Task: estimate the r2SCAN+U result for monoclinic GaVF5 in C2/c, No. 15.
Answer: bulk modulus 68 GPa